Q: What does DFT-PBEsol give for the (110) aluminum surface (space group I4/mmm) (4.0 Å slab)?
A: The vertical distance between the film's topmost and bottommost nuclei is 2.021 Å.

Task: estimate the DFT-HSE06 result for the (111) Mg2RuH6 surface (space group Fm-3m) (11.4 Å slab).
Answer: vertical distance between the film's topmost and bottommost nuclei 9.691 Å and min. internuclear distance 1.668 Å